Formula  Symmetry  System  Functional  Remark  Result
indium(III) phosphide  P6_3mc  wurtzite, uniaxial tension along [0001], all other stress components relaxed  r2SCAN meta-GGA  this method missed its lab check  tensile σ_ideal (first true-stress peak) 12.6 GPa; ideal strength normalized by Young's modulus 0.105
rhodium aluminide  Pm-3m  stretched along [110], otherwise unconstrained  DFT (PBEsol)  the same calculation in r2SCAN missed its lab check; in r2SCAN an instability sets in before the peak  tensile σ_ideal (first true-stress peak) 33.8 GPa
W5Si3  I4/mcm  W5Si3-type structure, in tension along [100], other stresses relaxed  DFT (PBEsol)  the same calculation in r2SCAN missed its lab check  tensile σ_ideal (first true-stress peak) 25.2 GPa
rhodium silicide  P2_13  B20 structure, tension along [110], transverse stresses relaxed  DFT (PBEsol)  the same calculation in r2SCAN missed its lab check  tensile σ_ideal (first true-stress peak) 18.0 GPa
ruthenium metal  P6_3/mmc  ordered alloy with rhenium at a site fraction x = 1/16 on the ruthenium sublattice, Ru15Re (P-6m2), uncharged cell, stretched in the [0001] direction with all other strains free to relax  r2SCAN meta-GGA  not checked against measurements; earlier instabilities weren't tested; the pure host has one before its peak  tensile σ_ideal (first true-stress peak) 45.2 GPa; nominal tensile strain at the stress maximum 10.5 %
Ti2AlN  P63/mmc  MAX-phase structure, in tension along [2-1-10], other stresses relaxed  DFT (PBEsol)  the same calculation in r2SCAN missed its lab check; in r2SCAN an instability sets in before the peak  tensile σ_ideal (first true-stress peak) 34.9 GPa
titanium mononitride  Fm-3m  ordered alloy with iridium at a site fraction x = 1/8 on the titanium sublattice, neutral Ti7IrN8 cell of symmetry Fm-3m, in tension along [100], other stresses relaxed  DFT (PBEsol)  not checked against measurements; earlier instabilities weren't tested; the pure host has one before its peak  tensile σ_ideal (first true-stress peak) 26.1 GPa; nominal tensile strain at the stress maximum 22.5 %; Δσ_ideal/σ_ideal(pure host) -26.5 %
boron arsenide  F-43m  stretched along [100] with all other stress components relaxed to a constant 8 GPa hydrostatic pressure, stress and strain in excess of their hydrostatic values  HSE06 on r2SCAN geometries  not checked against measurements  tensile σ_ideal (estimated at r2SCAN ε_peak) 65.5 GPa
substitutional Pb solute at the (221)[1-10] Σ9 symmetric tilt grain boundary of fcc Cu  -  one Pb atom per 0.39 nm² of GB area, tension normal to the GB at 0 K, lateral lattice parameters fixed, 80-site bicrystal, minimum width 5.1 Å, GB spacing 12 Å  RPBE  not checked against measurements; a rearranged structure's, as it gave way in part first, so it may depend much on the loading steps; usually a few % past an instability  ideal strength in tension, taken as the highest normal stress 8.4 GPa
barium fluoride  Fm-3m  fluorite lattice, pulled along [100], free to deform laterally and in shear  RPBE  the same calculation in r2SCAN missed its lab check; in r2SCAN an instability sets in before the peak  tensile σ_ideal (first true-stress peak) 22.0 GPa
aluminum arsenide  F-43m  stretched along [100] with all other stress components relaxed to a constant 8 GPa hydrostatic pressure, stress and strain in excess of their hydrostatic values  r2SCAN meta-GGA  not checked against measurements; in r2SCAN an instability sets in before the peak  tensile σ_ideal (first true-stress peak) 31.6 GPa; nominal tensile strain at the stress maximum 30 %
TiAl3  I4/mmm  D022 structure, in tension along [100], other stresses relaxed  r2SCAN meta-GGA  this method missed its lab check  tensile σ_ideal (first true-stress peak) 17.8 GPa; ideal strength normalized by Young's modulus 0.107